Calculated properties

vdW-DF2 predicts that In substituting for Cd (site 3 of 4) in Cd4Zn4Se7Te in P3m1 (1 in 12) has a calculated highest occupied to lowest unoccupied eigenvalue gap of 0.000 eV.
PET-OMat-S (machine-learned potential) predicts that a neutral As-site vacancy (V_As) in PtPd8As2 in P-1, #2 (33-atom cell, from the pure elements) has an E_f of 2.05 eV.
RPA@r²SCAN gives V3Cr4W in Im-3m, #229 a heat of formation of -0.06 eV/atom.
r2SCAN meta-GGA gives MgLu2Ge2 in P4/mbm, #127 a mean atomic volume of 20.9 Å³/atom.
r2SCAN meta-GGA predicts that the (101) face of Ti3Ru2Cu in P4/mmm, #123 (8.7 Å film) has a specific surface energy of 2.69 J/m².
TASK gives a sheet of HfTeSe4 in C2/m, #12 (2 layers) an electron affinity of 4.22 eV.
mBEEF gives a neutral Ta vacancy (site 1 of 5) in Ta5W2VC8 in Cm (48-atom cell) a N(E) within ~0.4 eV of EF of 0.331 states/eV per atom.
r2SCAN meta-GGA predicts that Sn on the Ta site (Sn_Ta) (site 2 of 2) in 6R-TaS2 (1 in 8) has a N(E) within ~0.4 eV of EF of 0.412 states/eV per atom.
HSE06 hybrid DFT predicts that Ba2GeO4 in I4/mmm, #139 has a unit-cell parameter a of 3.982 Å, a c lattice constant of 13.04 Å, a ρ of 6.609 g/cm³, an average nearest-neighbor distance of 2.145 Å and a shortest interatomic distance of 1.861 Å. Measurements on Ba2GeO4 (orthorhombic, Pnma) find a density of 5.71 g/cm³.
GGA-PBEsol predicts that Ti substituting for Hf (site 1 of 2) in Hf2InC in R3m (1 in 14) has a substitution energy of 0.14 eV.
r²SCAN+SOC gives Sr on the La site (Sr_La) in orthorhombic LaTiO3 in Pnma, #62 (1 in 8) a N(E) within ~0.4 eV of EF of 0.444 states/eV per atom.
r2SCAN meta-GGA gives CdZrF6 in Fm-3m, #225 a mean atomic volume of 18.9 Å³/atom.
MACE-MPA-0 (machine-learned potential) gives a neutral Sb-site vacancy (V_Sb) (4-fold site) in Ba3Mg2Cu2Sb4 in P-3m1, #164 (44-atom cell, from the pure elements) an E_f of 2.69 eV.
GGA-PBEsol gives the (001) face of Pt8Ni in I4/mmm, #139 (3.9 Å film) a total magnetic moment per atom of 0.22 Bohr magnetons per atom.
r2SCAN meta-GGA predicts that CrRh3 in Pm-3m, #221 has a net spin magnetic moment per cell of 7.278 μ_B and a largest atomic spin magnetic moment of 2.842 μ_B.
vdW-DF3-opt1 predicts that W substituting for Nb (next to 8 Nb) in Nb3Rh in P4/mmm (1 in 24) has a N(E) within ~0.4 eV of EF of 0.919 states/eV per atom.